{"formula": "trigonal ReMoS3Se", "sg": "#156", "case": "+0.5% equibiaxial strain in (0001)", "xc": "PBE+D3(BJ)", "computed band-gap energy [eV]": 0.0}
{"formula": "triclinic lithium manganese(III) oxide", "sg": "#2", "xc": "HSE06", "computed band-gap energy [eV]": 3.6}